* Mg4IrPtAl2 (space group P-6m2): DFT-PBEsol (remark: without LO-TO splitting) maximum zone-center phonon frequency (no LO-TO splitting) 357 cm^-1
* chalcostibite CuSbS2 (space group Pnma), Ru substituting for Cu, 1 in 8: DFT-PBEsol (remark: doubtful) total spin magnetic moment of the cell 0.333 Bohr magnetons, highest spin magnetic moment among all atomic sites 0.149 Bohr magnetons
* (110) GaGe2Bi surface (space group I-42d), 6.4 Å film: DFT-PBEsol (remark: doubtful) average DOS within approximately ±0.2 eV of the Fermi level 0.321 states/eV per atom
* AgCu8 (space group R-3): DFT-PBEsol average volume per atom 12.0 Å³/atom
* Sn2SiGeS4Se4 (space group P-1): rev-vdW-DF2 average volume per atom 23.1 Å³/atom
* CsZnAs (space group C2/m), Si(As), 1 in 12: DFT-r2SCAN theoretical largest eigenvalue gap in the neighborhood of the Fermi level 1.144 eV, theoretical gap between the highest occupied and lowest unoccupied levels 0.000 eV
* Ta7Mo, film with its surfaces parallel to the (100) planes, about 9 Å thick ({110} on the underlying cubic axes): DFT-PBEsol lattice constant a 4.606 Å, unit-cell parameter b 13.06 Å, average nearest-neighbour interatomic distance 2.717 Å, height difference Δz between the highest and lowest atoms 6.887 Å
* Al4PAsSb2 (space group Amm2): r2SCANh average volume per atom 25.2 Å³/atom
* Hf2PdCu2 (space group P4/mbm): DFT-PBEsol lowest zone-center optical phonon frequency (negative if imaginary) 37.38 cm^-1
* Nb2PtPd9 (space group P4/mmm), neutral Va(Pd) (site 3 of 4), 24-atom cell: rev-vdW-DF2 average DOS within approximately ±0.4 eV of the Fermi level 0.557 states/eV per atom
* LiNbO3-type ZnTiO3, Cd(Zn), 1 in 8: r2SCAN+rVV10 theoretical largest eigenvalue gap in the neighborhood of the Fermi level 3.247 eV, theoretical gap between the highest occupied and lowest unoccupied levels 3.247 eV [experiment: undoped ZnTiO3 (R-3): band gap = 3.1 eV]
* CaCu3Se3 (space group R-3), Pb(Ca), 1 in 4: DFT (LDA) (remark: doubtful: it includes the strain energy of another functional's geometry) substitutional energy 3.44 eV
* Ni5Cu (space group P4/mmm): HSE12s theoretical E_gap 0.00 eV
* Mg2Pt9Ga (space group P4/mmm), neutral Pt vacancy (site 3 of 4), 24-atom cell: r2SCAN-L average DOS within approximately ±0.4 eV of the Fermi level 0.741 states/eV per atom
* (001) Ca2FeN2 surface (space group C2/m), 11.2 Å film: DFT-r2SCAN (remark: not the ground state) highest spin magnetic moment among all atomic sites 2.110 Bohr magnetons
* (110) MgScCuZn surface (space group F-43m), 6.8 Å film: DFT-r2SCAN average nearest-neighbour interatomic distance 2.716 Å, slab thickness between the outermost nuclei 4.636 Å, closest atom–atom distance 2.618 Å
* Cd2GeSe4 (space group I-4): DD-r2SCANH theoretical largest eigenvalue gap in the neighborhood of the Fermi level 2.212 eV, theoretical gap between the highest occupied and lowest unoccupied levels 2.212 eV
* TaMoS4 (space group P-6m2), I substituting for S (next to 3 Mo), 1 in 16: rev-vdW-DF2 average DOS within approximately ±0.4 eV of the Fermi level 0.399 states/eV per atom
* CuAlF6 (space group R-3), (11-20) surface, 9.7 Å film: DFT-PBEsol surface energy per unit area 0.65 J/m^2
* (110) Ti3Ni5 surface (space group P4/mmm), 4.3 Å film: WC work function φ 3.77 eV
* FeCo6Al5 (space group C2/m), Hg(Al) (site 3 of 3), 1 in 15: MACE-MPA-0 (machine-learned potential) substitutional energy 3.07 eV
* RbH2OF (space group Pnma), Cl(F), 1 in 8: DFT-HSE06 substitutional energy 1.83 eV
* CaMnRhP2 (space group I-4m2): DFT-PBEsol E_form -0.97 eV per atom
* BaSn2Te3 (space group C2/m): DFT-r2SCAN lattice constant a 8.079 Å, unit-cell parameter b 4.665 Å, lattice constant c 11.55 Å, theoretical density 5.779 g/cm^3, average nearest-neighbour interatomic distance 3.274 Å, Sn–neighbour distance averaged over the 6 closest atoms 3.237 Å
* NaRhSe2 (space group R-3m), Cr(Rh), 1 in 7: evGW0@r2SCAN theoretical largest eigenvalue gap in the neighborhood of the Fermi level 1.636 eV, theoretical gap between the highest occupied and lowest unoccupied levels 1.636 eV
* Nb8Ni (space group I4/mmm): BEEF-vdW theoretical E_gap 0.00 eV
* In2Se (space group C2/m): PET-OMAD-S (machine-learned potential) E_form -0.27 eV per atom
* CaPt3PdB (space group P6/mmm), Au(Pd), 1 in 6: r2SCAN+SOC substitutional energy -0.21 eV
* Ir2In3 (space group P-3m1): HISS theoretical E_gap 0.00 eV
* (010) HfZrN2 surface (space group Pmmn), 4.5 Å film: DFT-PBEsol (remark: doubtful) average DOS within approximately ±0.2 eV of the Fermi level 0.302 states/eV per atom
* SrCa5Zn6 (space group Cmmm): DFT-HSE06 theoretical E_gap 0.00 eV
* perovskite CdSnO3, Bi(Cd), 1 in 8: DFT-r2SCAN lattice constant a 5.640 Å, unit-cell parameter b 7.963 Å, lattice constant c 5.526 Å, average bond length at the dopant site (8 nearest neighbors) 2.504 Å, lattice volume change on a per-atom basis 2.402 %